Q: What does r²SCAN+rVV10 give for bismuth scandium sulfide (BiSc3S6) (space group P2_1/m)?
A: The volume per atom is 20.7 A^3/atom.

Q: What does r²SCAN+rVV10 give for lanthanum nickel silicide (La2Ni2Si) (space group Immm)?
A: The volume per atom is 19.6 A^3/atom.

Q: What does r²SCAN+rVV10 give for the In-Sn-Bi compound InSnBi (space group Pnma)?
A: The volume per atom is 29.1 A^3/atom.

Q: What does r2SCAN give for dysprosium nickel silicide (DyNi4Si) (space group Cmmm)?
A: The volume per atom is 13.2 A^3/atom.